Calculated properties

SrAlSi5O2N7 [P1] by r²SCAN → refractive indices for light polarised (at θ = 54° from z and φ = 87° from x) 1.879, refractive indices for light polarised (at θ = 51° from z and φ = −39° from x) 1.908